First-principles data

compound & symmetry & case & theory & remark & result \\
\hline
(CH$_{3}$)$_{3}$CN* → CH$_{3}$C(CH$_{3}$)N* + CH$_{3}$* on the N-terminated ε-TaN(10-11) surface & - & - & RPBE//rev-vdW-DF2 & - & barrier height from the adsorbed reactant to the transition state 1.16 eV \\
bare W(110) slab & - & reaction Mo(CO)6 → Mo(CO)5* + CO* at a full inhibitor layer of benzaldehyde (bound by benzaldehyde → C7H5O* + ½ H2; 2.0 per nm²), less one molecule per cell,, 1.48 nm² periodic slab model & r²SCAN+rVV10 & not checked against measurements; from a constrained structure, not a true saddle & E$_{TS}$ − E(separated reactants) -5.39 eV; E$_{TS}$ − E$_{IS}$, with the adsorbed state as initial state (IS) 0.01 eV; ΔE$_{TS}$ = E$_{TS}$(with inhibitor) − E$_{TS}$(without inhibitor), best site on each surface 0.21 eV \\
AlH(CH$_{3}$)$_{2}$F* dissociation to AlH(CH$_{3}$)$_{2}$* + F* on the (110) face of the γ phase of TiAl, Al-terminated & - & - & rev-vdW-DF2 & this method missed its lab check & barrier height from the adsorbed reactant to the transition state 0.52 eV \\
AlN(0001) with 3/4 ML NH$_{2}$ and 1/4 ML NH$_{3}$ on the top-layer Al atoms & - & reaction NH2* + EtOH → OEt* + NH3 (EtOH = ethanol), 1.00 nm² periodic slab model & HSE06-D3(BJ)//r²SCAN+rVV10 & not checked against measurements; the gaseous product is hardly bound there; the polar slab has an unscreened field & E(adsorbed products) − E(separated reactants) 2.33 eV \\
Ti on the Si site at the (114)[1-10] symmetric tilt grain boundary in C11b WSi$_{2}$ & - & one solute per 0.82 nm² of boundary area & RPBE & not checked against measurements & Rice-Wang ΔW$_{sep}$ per solute, no solute migration to a better surface site after cleavage (< 0 embrittling) 0.17 eV \\
free-standing Hf$_{0.5}$Zr$_{0.5}$O$_{2}$ slab (parent phase: tetragonal P42/nmc, orientation: (101), cation layers: 5) & - & indexed on a 3.6 × 3.6 × 5.2 Å cell, Hf and Zr in alternate planes, with 1 × (3 O replaced by 2 N) on each face per 45 Å² cell & one-shot HSE06 on r²SCAN+rVV10 orbitals and geometries & this method missed its lab check; it may have no barrier to the lower form; only metastable; the k-mesh can miss a band edge & bulk-referenced ionization potential on the side with the higher vacuum level 8.54 eV; IP (bulk VBM, lower-vacuum-level side) 8.19 eV \\
short-circuited capacitor of tetragonal P4mm PbTiO$_{3}$(001) with Ru-terminated RuAl(001) electrodes & - & 17 cation planes thick, ending in PbO, CsCl-type RuAl strained to fit the film, abrupt single-domain model, at the interface that the polarization points toward & r²SCAN+rVV10 & not checked against measurements; the electrode is strained by up to 8.0% & interplanar distance from the film's interfacial cation layer to the nearest electrode plane 2.60 Å; corrugation of the electrode plane nearest the film 0.14 Å; net Bader charge on the half of the electrode adjacent to the interface -1.39 e/nm²; average Bader charge of the film's outermost O atoms -1.16 e; largest outward offset of the film's O from its terminal cation layer -0.47 Å \\
the reaction Ta(N(CH3)2)2* → Ta(N(CH3)2)* + N(CH3)2* on Si-terminated TaSi2(10-12) & - & - & r²SCAN+rVV10//rev-vdW-DF2 & this method puts whole depositions too far uphill & reaction energy relative to isolated adsorbed species, without coadsorbate interactions -0.13 eV \\
the reaction CO2* → CO* + O* on Ru(0001) precovered with 5.9 CO per nm² & - & 1.02 nm² cell & RPBE//rev-vdW-DF2 & any barrier to entering the layer is left out & apparent activation energy relative to the gas-phase reactant 0.90 eV \\
MgCl$_{2}$(10-14) surface & - & reaction Mg(NMe2)2* → Mg vacancy + Mg(NMe2)2(g) at a top Mg atom (originally bonded to 5 Cl), in-plane supercell area: 1.56 nm2 & r²SCAN+rVV10 & not checked against measurements & energy to desorb the etch product 4.24 eV \\
F_O defect in a-In-Ga-Zn-O with a cation ratio of In:Ga:Zn = 3:1:2 & - & fluoride-type F with bonds of 2.07 Å to Zn and of 2.17 and 2.46 Å to In, defect in the +1 state & DFT-r2SCAN & a learned potential made the glass & harmonic wavenumber of the highest localised defect vibration (host immobilised) 376 1/cm; q$_{Bader}$ of that F -0.80 e \\
diamond cubic Si & Fd-3m & interstitial C, charge -1, spin 1/2, about Cs symmetry, nucleus: Si with 1 C at 1.81 Å and 3 Si at 2.32 to 2.44 Å, 2.71 Å from the atom with the most spin & DFT-HSE06 & the isotropic part lacks core polarization & isotropic hyperfine constant a(²⁹Si) -45.2 MHz; ²⁹Si dipolar hyperfine coupling T (A∥ = a$_{iso}$ + 2T) -0.83 MHz \\
gas-phase reaction [Zr(OEt)4]2 → 2 Zr(OEt)4 & - & - & a collision-limit estimate on PBE0-D3(BJ) & not checked against measurements & common logarithm of an upper bound on the high-pressure-limit rate constant in s⁻¹ at 200 °C 6.2; common logarithm of an upper bound on the high-pressure-limit rate constant in s⁻¹ at 300 °C 8.9; common logarithm of an upper bound on the high-pressure-limit rate constant in s⁻¹ at 400 °C 10.7 \\
amorphous SiO2 with 4.1 OH per nm² & - & band of the Si-O stretch of OH bonded to Si (mixed with the motion of the slab's own bonds; the higher in wavenumber of 2 such; one mode per cell) at the reacting site before the step O-H* + SiCl4 → O-SiCl3* + HCl, 1.5 nm² cell & rev-vdW-DF2 & such values missed their lab check in r2SCAN+rVV10; one small patch, and a learned potential made the glass & band position (harmonic approximation) 933 1/cm \\
reaction Co(Me-amd)2(g) + SiHCl3(g) → CoSi(s) + 2 CH3NCNCH3(g) + C2H4(g) + 3 HCl(g) & - & Me-amd: N,N'-dimethylacetamidinate & r²SCAN+rVV10//rev-vdW-DF2 & this method missed its lab check, putting depositions too far uphill & ΔE$_{elec}$ of reaction 4.11 eV; Δ$_{r}$G at 200 °C, p$_{i}$ = 1 bar for every gas 1.02 eV; Δ$_{r}$G at 300 °C, p$_{i}$ = 1 bar for every gas 0.45 eV; Δ$_{r}$G at 400 °C, p$_{i}$ = 1 bar for every gas -0.12 eV \\
gaseous 2,4-dimethyl-1,3-pentadiene (Hdmpd) & - & C atom (bonded to 3 C; the lower in binding energy of 2 such), single molecule in vacuum & PBEsol ΔSCF on r²SCAN+rVV10 geometries & - & carbon 1s ionisation energy referred to the vacuum level and calibrated against one measured line 290.36 eV; C 1s binding energy shift relative to C bonded to 4 H in gas-phase CH$_{4}$ -0.48 eV \\